{"formula": "Pd3In", "sg": "#221", "case": "Pb at the Pd position (PbPd), 1/24 substitution", "xc": "PET-OMat-S (machine-learned potential)", "substitution energy E_sub [eV]": 0.09}
{"formula": "Nb4WMo3", "sg": "P4/mmm", "case": "Cr substituting for Mo (site 1 of 2), 1 in 12", "xc": "DFT-PBEsol", "substitution energy E_sub [eV]": 0.53}